Task: estimate the LDA result for rhombohedral CaLa2IrO6 [R-3].
Answer: D(E) averaged from about 0.2 eV below to about 0.2 eV above EF 0.544 states/eV per atom, spin polarisation of the electronic states near the Fermi level -70.00 % and highest spin moment of any atom 0.628 Bohr magnetons